Simulation summary

Crystal & Space group & Case & Theory & Remark & Result \\
\hline
cubic Y2O3 & Ia-3 & Co migration by the interstitial mechanism, path: the lowest for long-range travel, charge +1 & HSE & the supercell may bias an open shell's anisotropy; not checked against measurements & lowest slope of migration energy vs. tensile biaxial strain in the (001) plane among hop orientations -43 meV/%; strain derivative of the migration barrier for biaxial strain in the (001) plane (tensile positive), maximum over orientations -5 meV/%; min. dE_m/dε over orientations (uniaxial stress ∥ [110], tensile ε > 0) -58 meV/%; maximum strain derivative of the migration barrier over orientations, uniaxial stress along [110] (tensile strain positive) 52 meV/% \\
tetragonal GeO$_{2}$ & - & W hopping between interstitial positions, path: the lowest for long-range travel along one line, charge +3 & HSE & a rival form or path lies close; the supercell may bias an open shell's anisotropy; not checked against measurements & slope of migration energy vs. tensile biaxial strain in the (001) plane -131 meV/%; min. dE_m/dε over orientations (uniaxial stress ∥ [100], tensile ε > 0) -43 meV/%; maximum strain derivative of the migration barrier over orientations, uniaxial stress along [100] (tensile strain positive) -29 meV/% \\
cubic copper oxide (Cu$_{2}$O) & Pn$\bar{3}$m, cubic & S hopping between interstitial positions, path: the lowest for long-range travel, charge 0 & GGA-PBEsol & a rival form or path lies close; the supercell may bias an open shell's anisotropy; an unconfirmed saddle; depends on the cell's size; not checked against measurements & lowest slope of migration energy vs. tensile biaxial strain in the (001) plane among hop orientations -20 meV/%; strain derivative of the migration barrier for biaxial strain in the (001) plane (tensile positive), maximum over orientations 83 meV/%; min. dE_m/dε over orientations (uniaxial stress ∥ [110], tensile ε > 0) -38 meV/%; maximum strain derivative of the migration barrier over orientations, uniaxial stress along [110] (tensile strain positive) 32 meV/% \\
α-Al$_{2}$O$_{3}$ & R$\bar{3}$c, rhombohedral & Pt hopping between interstitial positions, path: the lowest for long-range travel, charge +2 & GGA-PBEsol & a change of spin could lower the barrier; a rival form or path lies close; the supercell may bias an open shell's anisotropy; not checked against measurements & slope of migration energy vs. tensile biaxial strain in the (001) plane 11 meV/%; min. dE_m/dε over orientations (uniaxial stress ∥ [100], tensile ε > 0) -45 meV/%; maximum strain derivative of the migration barrier over orientations, uniaxial stress along [100] (tensile strain positive) 56 meV/% \\